Simulation summary

- monoclinic Ga4 Hg2 In1 in C2/m: DFT-PBEsol density of states within about 0.2 eV of the Fermi level 0.406 states/eV per atom
- Ti4TaSi5 in P4/mmm, on the lattice of Ti4TaAl5: DFT-PBEsol density of states within about 0.2 eV of the Fermi level 0.622 states/eV per atom